F⁻-facilitated Si–Si hydrolysis step in aqueous silicon etching (cluster model Si(OH)$_{3}$-SiH$_{3}$), 3 further explicit waters, etchant at 1 mol/L, associative path / ωB97M-V/SMD//B3LYP-D4 (remark: this method missed its lab check) / relative electronic energy of the product complex (separated reactants set to zero) -165.2 kJ/mol
the aqueous cleavage of the Si-O bond of SiF3-OPO(OH)2 (a cluster model of phosphosilicate glass) by acid hydrolysis with H3O⁺, 3 further explicit waters, etchant at 1 mol/L, associative path / ωB97M-V/SMD//B3LYP-D4 (remark: this method missed its lab check; probably too high, as the hydronium must stay beside the bond) / relative electronic energy of the product complex (separated reactants set to zero) -64.0 kJ/mol
aq. HO$_{2}$⁻ oxidation of SiH$_{2}$(OH)-SnH$_{3}$ (Si-Sn bond, cluster model for SiGeSn), 3 further explicit waters, etchant at 1 mol/L, multistep oxidation / ωB97M-V/SMD//B3LYP-D4 (remark: this method missed its lab check) / relative electronic energy of the product complex (separated reactants set to zero) -516.3 kJ/mol
acid attack by aqueous H$_{3}$O⁺ that hydrolyzes the Si-O bond of the Si oxynitride model cluster Si(NH$_{2}$)$_{2}$(OH)-OSiH$_{3}$, 3 further explicit waters, etchant at 1 mol/L, associative path / ωB97M-V/SMD//B3LYP-D4 (remark: this method missed its lab check) / relative electronic energy of the product complex (separated reactants set to zero) -143.1 kJ/mol
the aqueous cleavage of the Si-N bond of Si(NHSiH3)3-NH2 (a cluster model of silicon nitride) by water (helped by NH3), 3 further explicit waters, etchant at 1 mol/L, associative path / ωB97M-V/SMD//B3LYP-D4 (remark: this method missed its lab check) / relative electronic energy of the product complex (separated reactants set to zero) -82.8 kJ/mol
wet-etch step in which aqueous HF$_{2}$⁻ breaks the V-O bond of the V$_{2}$O$_{5}$ cluster model VO(OH)$_{2}$-OVO(OH)$_{2}$, 3 further explicit waters, etchant at 1 mol/L, a path on which the metal first binds the new group / ωB97M-V/SMD//B3LYP-D4 (remark: this method missed its lab check; includes the metal's uptake of water; the metal may hold too few waters; forms with a further bridge, which can be much lower, were left out) / relative electronic energy of the product complex (separated reactants set to zero) -81.9 kJ/mol
Si–H bond-breaking reaction of the model silicon cluster SiH(SiH$_{3}$)$_{2}$-H with OH⁻ in water, 3 further explicit waters, etchant at 1 mol/L, associative path / ωB97M-V/SMD//B3LYP-D4 (remark: this method missed its lab check) / relative electronic energy of the product complex (separated reactants set to zero) -89.3 kJ/mol
H$_{3}$O⁺-assisted Si–O bond scission of Si(OH)$_{2}$F-OH by aqueous HF, 3 further explicit waters, etchant at 1 mol/L, its parts already together, associative path / ωB97M-V/SMD//B3LYP-D4 (remark: this method missed its lab check) / relative electronic energy of the product complex (separated reactants set to zero) -72.3 kJ/mol
aqueous cleavage of the Si-O bond of Si(OH)2-O in the ring Si(OH)2O(Si(OH)2O) (a cluster model of strained SiO2) by water (helped by H3PO4), 3 further explicit waters, etchant at 1 mol/L, associative path / ωB97M-V/SMD//B3LYP-D4 (remark: this method missed its lab check) / relative electronic energy of the product complex (separated reactants set to zero) -148.4 kJ/mol
aqueous cleavage of the Si-O bond of Si(OH)2-O in the ring Si(OH)2O(SiH2O)2 (a cluster model of strained SiO2) by HF with H3O⁺, 3 further explicit waters, etchant at 1 mol/L, its parts already together, associative path / ωB97M-V/SMD//B3LYP-D4 (remark: this method missed its lab check) / relative electronic energy of the product complex (separated reactants set to zero) -69.4 kJ/mol
the aqueous cleavage of the Si-O bond of Si(OH)2F-OSi(OH)3 (a cluster model of SiO2) by H2O2 (keeping its O-O bond), 3 further explicit waters, etchant at 1 mol/L, associative path / ωB97M-V/SMD//B3LYP-D4 (remark: this method missed its lab check) / relative electronic energy of the product complex (separated reactants set to zero) -27.7 kJ/mol
splitting of Si(OH)$_{2}$F-OH at its Si-O bond by HF$_{2}$⁻ dissolved in water, 3 further explicit waters, etchant at 1 mol/L, associative path / ωB97M-V/SMD//B3LYP-D4 (remark: this method missed its lab check) / relative electronic energy of the product complex (separated reactants set to zero) -94.0 kJ/mol
aqueous Si-N bond rupture in the Si(OSiH$_{3}$)$_{2}$(OH)-NHSiH$_{3}$ cluster model of Si oxynitride with OH⁻ as the etching species, 3 further explicit waters, etchant at 1 mol/L, associative path / ωB97M-V/SMD//B3LYP-D4 (remark: this method missed its lab check) / relative electronic energy of the product complex (separated reactants set to zero) -112.3 kJ/mol
the aqueous cleavage of the Si-N bond of Si(NHSiH3)3-NH2 (a cluster model of silicon nitride) by F⁻, 3 further explicit waters, etchant at 1 mol/L, associative path / ωB97M-V/SMD//B3LYP-D4 (remark: this method missed its lab check) / relative electronic energy of the product complex (separated reactants set to zero) -96.7 kJ/mol
the aqueous cleavage of the Si-N bond of Si(NH2)2-NH in the ring Si(NH2)2NH(SiH2NH) (a cluster model of silicon nitride) by H3PO4, 3 further explicit waters, etchant at 1 mol/L, associative path / ωB97M-V/SMD//B3LYP-D4 (remark: this method missed its lab check) / relative electronic energy of the product complex (separated reactants set to zero) -252.0 kJ/mol
the aqueous cleavage of the Al-O bond of Al(OH)2(H2O)-OSi(OH)3 (a cluster model of a silicate of Al) by HF, 3 further explicit waters, etchant at 1 mol/L, a path on which the metal first binds the new group / ωB97M-V/SMD//B3LYP-D4 (remark: this method missed its lab check; includes the metal's uptake of water; the metal may hold too few waters; forms with a further bridge, which can be much lower, were left out) / relative electronic energy of the product complex (separated reactants set to zero) -97.6 kJ/mol
the aqueous cleavage of the Si-Si bond of SiH2(OH)-Si(GeH3)3 (a cluster model of SiGe) by HF, 3 further explicit waters, etchant at 1 mol/L, associative path / ωB97M-V/SMD//B3LYP-D4 (remark: this method missed its lab check) / relative electronic energy of the product complex (separated reactants set to zero) -141.9 kJ/mol
aqueous cleavage of the Sn-O bond of Sn(OH)3-OGa(OH)2(H2O) (a cluster model of an oxide of In, Ga, Zn or Sn, such as IGZO or ITO) by HCl, 3 further explicit waters, etchant at 1 mol/L, its parts already together, a path on which the metal first binds the new group / ωB97M-V/SMD//B3LYP-D4 (remark: this method missed its lab check; includes the metal's uptake of water; the metal may hold too few waters; forms with a further bridge, which can be much lower, were left out) / relative electronic energy of the product complex (separated reactants set to zero) -146.2 kJ/mol
the aqueous cleavage of the Si-Ge bond of Si(GeH3)(OH)2-GeH3 (a cluster model of SiGe) by water (helped by H3PO4), 3 further explicit waters, etchant at 1 mol/L, associative path / ωB97M-V/SMD//B3LYP-D4 (remark: this method missed its lab check) / relative electronic energy of the product complex (separated reactants set to zero) -134.0 kJ/mol
Si–Ge bond cleavage in SiH$_{3}$-GeH$_{3}$ (a cluster model of SiGe) by F⁻ in aqueous solution, 3 further explicit waters, etchant at 1 mol/L, associative path / ωB97M-V/SMD//B3LYP-D4 (remark: this method missed its lab check) / relative electronic energy of the product complex (separated reactants set to zero) -78.5 kJ/mol
aqueous-phase Si–N bond scission by F⁻/NH$_{4}$⁺ in the SiN_x model cluster Si(NH$_{2}$)$_{3}$-NHSiH$_{3}$, 3 further explicit waters, etchant at 1 mol/L, its parts already together, associative path / ωB97M-V/SMD//B3LYP-D4 (remark: this method missed its lab check) / relative electronic energy of the product complex (separated reactants set to zero) -103.4 kJ/mol
aqueous cleavage of the Ge-S bond of Ge(OH)3-SGeH3 (a cluster model of sulfur-passivated germanium) by H2O2 (keeping its O-O bond), 3 further explicit waters, etchant at 1 mol/L, associative path / ωB97M-V/SMD//B3LYP-D4 (remark: this method missed its lab check) / relative electronic energy of the product complex (separated reactants set to zero) 1.1 kJ/mol
aqueous cleavage of the Si-F bond of Si(OH)3-F by water (helped by NH4⁺), 3 further explicit waters, etchant at 1 mol/L, associative path / ωB97M-V/SMD//B3LYP-D4 (remark: this method missed its lab check) / relative electronic energy of the product complex (separated reactants set to zero) -22.5 kJ/mol
the aqueous cleavage of the Si-N bond of Si(NHSiH3)3-NH2 (a cluster model of silicon nitride) by H3PO4, 3 further explicit waters, etchant at 1 mol/L, associative path / ωB97M-V/SMD//B3LYP-D4 (remark: this method missed its lab check) / relative electronic energy of the product complex (separated reactants set to zero) -155.5 kJ/mol
the aqueous cleavage of the Al-Sb bond of Al(OH)2(H2O)-SbH2 (a cluster model of AlSb) by HBr, 3 further explicit waters, etchant at 1 mol/L, its parts already together, a path on which the metal first binds the new group / ωB97M-V/SMD//B3LYP-D4 (remark: this method missed its lab check; includes the metal's uptake of water; the metal may hold too few waters) / relative electronic energy of the product complex (separated reactants set to zero) -123.5 kJ/mol
the aqueous cleavage of the Hf-O bond of Hf(OH)3-OHf(OH)3 (a cluster model of HfO2) by H2SO4, 3 further explicit waters, etchant at 1 mol/L, its parts already together, a path on which the metal first binds the new group / ωB97M-V/SMD//B3LYP-D4 (remark: this method missed its lab check; includes the metal's uptake of water; the metal may hold too few waters; forms with a further bridge, which can be much lower, were left out) / relative electronic energy of the product complex (separated reactants set to zero) -236.7 kJ/mol
the aqueous cleavage of the Si-O bond of Si(CH3)(OH)2-OSiH3 (a cluster model of a low-k organosilicate) by HF, 3 further explicit waters, etchant at 1 mol/L, associative path / ωB97M-V/SMD//B3LYP-D4 (remark: this method missed its lab check) / relative electronic energy of the product complex (separated reactants set to zero) -49.4 kJ/mol
In–N bond cleavage in [In(OH)$_{3}$–NH$_{2}$]⁻ (a cluster model of InN in alkaline solution) by aqueous HF$_{2}$⁻, 3 further explicit waters, etchant at 1 mol/L, a path on which the metal first binds the new group / ωB97M-V/SMD//B3LYP-D4 (remark: this method missed its lab check; continuum solvation is poor at so high a charge; includes the metal's uptake of water; the metal may hold too few waters) / relative electronic energy of the product complex (separated reactants set to zero) -141.7 kJ/mol
aqueous cleavage of the Si-O bond of Si(OSiH3)2(OH)-OSiH3 (a cluster model of SiO2) by water (helped by NH4⁺), 3 further explicit waters, etchant at 1 mol/L, associative path / ωB97M-V/SMD//B3LYP-D4 (remark: this method missed its lab check) / relative electronic energy of the product complex (separated reactants set to zero) -37.5 kJ/mol
rupture of the boron–oxygen bond of B(OH)F–OSi(OH)$_{3}$, a molecular model of borosilicate glass, through H$_{3}$O⁺-mediated acid hydrolysis in water, 3 further explicit waters, etchant at 1 mol/L, associative path / ωB97M-V/SMD//B3LYP-D4 (remark: this method missed its lab check; probably too high, as the hydronium must stay beside the bond) / relative electronic energy of the product complex (separated reactants set to zero) -37.2 kJ/mol
H$_{2}$SO$_{4}$-assisted hydrolysis of the B-O bond in B(OH)$_{2}$-OSi(OH)$_{3}$ (a borosilicate glass cluster model) in aqueous solution, 3 further explicit waters, etchant at 1 mol/L, its parts already together, associative path / ωB97M-V/SMD//B3LYP-D4 (remark: this method missed its lab check) / relative electronic energy of the product complex (separated reactants set to zero) -49.3 kJ/mol
aqueous cleavage of the Si-Si bond of SiH(NH2)2-SiH3 (a cluster model of silicon-rich nitride) by OH⁻, 3 further explicit waters, etchant at 1 mol/L, associative path / ωB97M-V/SMD//B3LYP-D4 (remark: this method missed its lab check) / relative electronic energy of the product complex (separated reactants set to zero) -162.8 kJ/mol